Task: estimate the r²SCAN result for H_i-H_i in anatase TiO2 (space group I4_1/amd) (charge +2, C2h symmetry, atom: the other of the defect's two H, with 1 O as neighbours).
Answer: Einstein frequency along the stiffest axis (all other atoms fixed) 3470 cm-1, second-highest vibrational wavenumber from the single-atom partial Hessian (all other atoms frozen) 907 cm-1 and lowest vibrational wavenumber from the single-atom partial Hessian (all other atoms frozen) 745 cm-1

Task: estimate the harmonic transition-state theory on RPBE//rev-vdW-DF2 result for the reaction Ir(MeCp)(chd)* → Ir(cyclo[C(CH2)CHCHCHCH])(chd)* + H* on Ir(111) precovered with 3.7 NH per nm² (1.61 nm² cell, chd: 1,3-cyclohexadiene) (remark: the search may have missed a lower arrangement of the layer; may be too fast, as any rise to the separated fragments isn't counted; the reactant is unbound in this method, so this means little).
Answer: base-10 logarithm of the forward reaction rate constant in s⁻¹ at 200 °C 0.0, base-10 logarithm of the forward reaction rate constant in s⁻¹ at 300 °C 2.3 and base-10 logarithm of the forward reaction rate constant in s⁻¹ at 400 °C 3.8

Task: estimate the r2SCAN+rVV10 result for polar orthorhombic (Pca21) HfO2 with Gd on 12.5% of the cation sites and Ta on 12.5% of the cation sites (stress-free, one quasi-random Hf24Gd4Ta4O64 cell, uniform polarization reversal through the tetragonal structure) (remark: not checked against measurements).
Answer: activation barrier for ferroelectric switching 52.1 meV per formula unit, ΔE between final and initial polarization states, E_final − E_initial, with dopants kept on their original sites -3.8 meV per formula unit and ferroelectric polarization P_s along c, half of the total reversal 2P_s 53.1 μC/cm2

Q: What does r²SCAN give for LaPd3S4 (space group Pm-3n) (r2SCAN-relaxed structure)?
A: The areal ballistic conductance for transport normal to the (001) plane is 0.236 ×10¹⁵ S/m², the areal ballistic conductance for transport normal to the (110) plane is 0.262 ×10¹⁵ S/m² and the areal ballistic conductance for transport normal to the (111) plane is 0.276 ×10¹⁵ S/m².

Q: What does r2SCAN with HSE06 band edges give for C_B in zinc-blende BAs (remark: this method missed its lab check on levels)?
A: The no-phonon line energy for hole trapping by the defect in charge state 0 is 1.47 eV, the structural relaxation energy after a defect of charge 0 captures a hole is 0.07 eV and the 300 K emission peak width (FWHM) for capture of a VBM hole by the 0 charge state is 0.14 eV.

Task: estimate the rev-vdW-DF2 result for the band of the Si-O stretch of OH bonded to Si (mixed with the bend of OH bonded to Si; motion of the slab's own bonds; the lower in wavenumber of 2 such; one mode per cell) at the reacting site after the step O-H* + MoOCl4 → O-MoOCl3* + HCl on (101)-oriented alpha-cristobalite SiO2 with 4.9 Q3 Si-OH surface sites per nm² (cell area 1.6 nm²) (remark: such values missed their lab check in r2SCAN+rVV10; the product may have lower forms; less sure, as it couples to atoms that were held).
Answer: harmonic wavenumber 849 cm-1

Q: What does r2SCAN+rVV10 give for the reaction [S]* + HfCp2Me2 → Me* + [S]Hf(C5H5)2Me* (HfCp2Me2 = bis(cyclopentadienyl)dimethylhafnium) at a full inhibitor layer of butanethiol (bound by BuSH → C4H9* + S* + ½ H2; 2.7 per nm²) on pristine W(110) (1.48 nm² supercell) (remark: not checked against measurements)?
A: The reaction energy from the separated reactants to the adsorbed products is 0.80 eV.

Q: What does LDA on r2SCAN+rVV10 geometries give for a free-standing (001) slab of polar orthorhombic (Pca21) ZrO2 with 8 cation layers (c-axis polarization, per 27 Å² cell: 1 extra F⁻ on the positive side, 1 F in place of O on the negative side) (remark: not checked against measurements)?
A: The surface energy (mean of both faces, relative to the crystal and free HF and H2O at 0 K) is 1.11 J/m^2, the relative energy ΔE with the bulk m-phase (P21/c) and isolated HF and H2O at 0 K as reference states is 270.4 meV per cation, the E(parent bulk) − E(monoclinic P21/c bulk) is 40.1 meV per cation and the vacuum level on the side the polarization points toward minus that on the opposite side is -0.91 eV.

Task: estimate the r2SCAN+rVV10 result for w-GaN:Sc with Sc at 33.3% of cation sites ((0001) film, +1% epitaxial strain, one Ga32Sc16N48 SQS supercell).
Answer: ECN of Ga 4.0, mean bond distance of Ga to its bonded neighbours 1.967 Å, ECN of Sc 4.0, mean bond distance of Sc to its bonded neighbours 2.086 Å, ECN of N 3.9 and mean bond distance of N to its bonded neighbours 1.998 Å

Task: estimate the r2SCAN+rVV10 result for rock salt Al0.67Sc0.33N with Zn on 12.5% of the cation sites and compensating vacancies on 4.17% of the N sites (stress-free, one quasi-random Al26Sc16Zn6N46 cell).
Answer: ECN of Al 5.5, mean bond distance of Al to its bonded neighbours 2.053 Å, ECN of Sc 5.8, mean bond distance of Sc to its bonded neighbours 2.172 Å, ECN of Zn 4.9 and mean bond distance of Zn to its bonded neighbours 2.125 Å

Q: What does rev-vdW-DF2 give for the reaction CH3CH* → CH3* + CH* on Rh(111) (remark: not checked against measurements)?
A: The reaction energy at infinite separation of the adsorbed species is -0.18 eV.

Task: estimate the PBE0-D3(BJ) result for the gas-phase reaction Sn(OSiMe3)4 → Sn(OSiMe3)3 + OSiMe3.
Answer: Sn-O internuclear distance to the outgoing ligand in the undissociated reactant 1.932 Å, total WMBO to the leaving ligand 0.72, relaxed bond force constant k_relaxed for the bond that dissociates 353 N/m, q_Bader(leaving ligand) in the reactant -0.64 e and electronic dissociation energy to unrelaxed fragments 414 kJ/mol